r2SCAN+rVV10 predicts that a shorted capacitor of wurtzite AlN (0001) between Ru(0001) electrodes (8 cation planes thick, hcp Ru strained to fit the film, abrupt single-domain model, with 1/3 H added for each outermost cation at its top interface, polarized away from the top interface) (remark: not checked against measurements; sensitive to the k-mesh) has an electric displacement D at the film center of 135.7 μC/cm².